Simulation summary

Zn3AsICl2 (space group Pm) / r²SCAN+rVV10 / ΔE_hull: 15 meV atom⁻¹ / E_coh: 2.56 eV per atom / ρ_calc: 4.19 g/cc / energy of formation including the spin-orbit interaction: -0.811 eV per atom
Sc3O2Se2 (space group C2/m) / r2SCAN (remark: metallic, and in good metals electrons carry most of the heat) / Pugh's ductility index (B/G): 1.86 / P-wave velocity VP: 6.07 km s⁻¹ / transverse wave speed cT: 3.39 km s⁻¹ / Debye sound velocity vD: 3.78 km s⁻¹ / TD: 437 K / minimum lattice thermal conductivity: 1.1 W/mK
SrZn2GaGe (space group Imm2) / r2SCAN / n(Ge 4s) per atom summed over filled states: 1.5 / normalized first moment of the occupied Ge 4s projected density of states about EF: -8.71 eV / n(Ge 4p) per atom summed over filled states: 3.7 / normalized first moment of the occupied Ge 4p projected density of states about EF: -2.90 eV
CaZrGeO5 (space group P-1) / r2SCAN / calculated electronic band gap: 4.53 eV
Bi2Cu3O8 (space group P21/c) / r²SCAN+U / maximum ρλ over the transport axes: 74.6 ×10⁻¹⁶ Ω m²
CsRb2Cd2Cl7 (space group I4/mmm) / r²SCAN with spin–orbit coupling / SOC-corrected r2SCAN band gap: 3.21 eV
V2W2Mo5 (space group P-1) / r2SCAN / mean V Bader volume: 11.3 Å³ / mean W Bader volume: 16.9 Å³ / mean Mo Bader volume: 16.0 Å³
Y2Cr3O12 (space group P-1) / r2SCAN / atomic volume: 12.9 A^3/atom
AgAuO2 (space group Pmna) / r2SCAN / electron DOS effective mass: 0.98 m₀ / NC (300 K): 2.4e+19 cm^-3 / spacing of the two lowest CBs: 0.18 eV / effective hole mass: 1.5 m₀ / hole density-of-states effective mass: 1.5 m₀ / valence band effective density of states Nv at 300 K: 4.7e+19 cm^-3
NiTi2O5 (space group Cmcm) / r²SCAN+U / antiferromagnetic-to-paramagnetic transition temperature: 11 K / TMF: 24 K / paramagnetic Curie temperature θp: 7.6 K / magnon bandwidth W: 10 meV / maximum spin-wave velocity: 1.7 km s⁻¹ / minimum spin-wave velocity: 0.13 km s⁻¹
Fe2AlGe (space group Fm-3m) / r2SCAN / stiffness coefficient c11: 248 GPa / stiffness coefficient c12: 57.9 GPa / stiffness coefficient c44: 121 GPa
DyPtGa (space group Pnma) / r2SCAN / n(Dy 5d) per atom summed over filled states: 2.1 / normalized first moment of the occupied Dy 5d projected density of states about EF: -2.89 eV / n(Pt 5d) per atom summed over filled states: 8.9 / normalized first moment of the occupied Pt 5d projected density of states about EF: -3.71 eV / n(Ga 4s) per atom summed over filled states: 1.2 / normalized first moment of the occupied Ga 4s projected density of states about EF: -6.84 eV
K2TaO3F (space group I4mm) / r2SCAN / electron DOS effective mass: 1.5 m₀ / NC (300 K): 4.8e+19 cm^-3 / spacing of the two lowest CBs: 1.71 eV / effective hole mass: 1.7 m₀ / hole density-of-states effective mass: 3.6 m₀ / valence band effective density of states Nv at 300 K: 1.7e+20 cm^-3
WNiB2 (space group Pnma) / r2SCAN / CIE L*: 76 / a* coordinate in CIELAB color space: 4 / CIE 1976 b* coordinate: 5 / chroma C*: 6
La2Ni5Ir5 (space group Pmmm) / r2SCAN / unscreened intraband plasma energy: 3.75 eV / minimum Drude plasma frequency over polarization directions: 3.33 eV / first (lowest) plasmon energy: 13.46 eV / plasmonic quality factor −ε1/ε2 at 633 nm: 0.32 / absorptance averaged over the solar spectrum in the opaque limit: 32 % / luminous transmittance T_lum for a 10 nm thin film: 16 %
LiAgSnCl4 (space group Imma) / HSE06 / calculated direct gap Eg^dir: 4.08 eV / calculated band gap including spin-orbit coupling: 3.77 eV / calculated lowest direct energy gap with spin–orbit effects: 4.03 eV
Fe3Rh2Ir3 (space group Pmmm) / r2SCAN / magnetic polarization J: 0.35 T / spin polarisation at the Fermi level: -10 %
Tl2PbPuCl8 (space group P2/m) / r²SCAN+rVV10 / Pu atomic magnetic moment μ(Pu): 3.86 μ_B
VAsO4 (space group P21/c) / r²SCAN shifted to the HSE06 gap / refractive index n at 8° from [100] (λ = 589 nm): 1.95 / b-axis refractive index at 589 nm: 2.02 / 589 nm index of refraction with vibration direction nearly normal to (001): 2.09
Rb2BaPu3O12 (space group R-3m) / r2SCAN / mh* (ab plane): 10 m₀
Ta2NiRh2 (space group Cmc21) / r2SCAN / Drude plasma frequency: 3.16 eV / Fermi velocity vF (rms): 3.69 ×10⁵ m/s / bulk resistivity × electron mean free path: 19.3 ×10⁻¹⁶ Ω m² / lowest free-carrier plasma energy: 2.83 eV / maximum plasma frequency: 3.31 eV / ρλ product along the best axis: 17.4 ×10⁻¹⁶ Ω m²
Ba2RhP (space group R3m) / r²SCAN+rVV10 (remark: metallic, and in good metals electrons carry most of the heat) / Pugh's ductility index (B/G): 3.84 / P-wave velocity VP: 2.49 km s⁻¹ / transverse wave speed cT: 1.09 km s⁻¹ / Debye sound velocity vD: 1.24 km s⁻¹ / TD: 113 K / minimum lattice thermal conductivity: 0.25 W/mK
Mn3Ir4Ga (space group Pmmm) / r2SCAN / mean atoms-in-molecules (AIM) charge on Mn: 0.97 e / mean atoms-in-molecules (AIM) charge on Ir: -0.93 e / mean atoms-in-molecules (AIM) charge on Ga: 0.83 e
Sc3Ir7Si4 (space group C2/m) / r2SCAN / E_f: -1.04 eV per atom